First-principles data

Calculations on an O atom (bonded to 1 In and 3 Zn; 3.72 Å from the defect) at interstitial H (charge -1; as a hydroxyl; nearest metals Zn at 2.4 Å, Zn at 2.4 Å, In at 2.5 Å, In at 2.6 Å and Zn at 3.4 Å) in amorphous In-Zn oxide (In:Zn = 1:3) with r2SCAN meta-GGA (remark: such values missed their lab check; a learned potential made the glass; it may ionize in a larger cell; metals trap two of the electrons, and in HSE06 such forms are almost never as stable as charge +1; the sign means little, as η is near 1) yield a quadrupole coupling C_Q of ¹⁷O of 1.36 MHz and a field-gradient asymmetry η of 0.98.